HSE06 gives PtB(100) (I4/mmm) (5.7 Å film) (remark: doubtful) a DOS within ~0.2 eV of EF of 0.146 states/eV per atom.
AM05 predicts that PdAuCuSn2(11-20) (P3m1) (6.6 Å film) (remark: doubtful) has a DOS within ~0.2 eV of EF of 0.481 states/eV per atom.